Computed values

crystal	system	functional	remark	O 1s XPS binding energy shift (initial-state approximation) referenced to the mean of all O sites in the defect-free film [eV]	O 1s binding energy shift in the initial-state approximation, relative to the same atom without the defect [eV]
amorphous phase of InGaZnO4 (270 K/ps quench)	O atom (bonded to 2 In, 1 Ga and 1 Zn; 2.80 Å from the defect) at interstitial H (charge -1; as H on metal; nearest metals Zn at 1.6 Å, In at 1.9 Å, Zn at 2.9 Å, In at 3.1 Å and Ga at 3.2 Å)	r2SCAN	not checked against measurements; a learned potential made the glass; usually not the lowest form at this charge; without the cell's charged background, about 0.2 eV higher per unit of positive charge; with the core hole its sign may differ	0.20	-0.02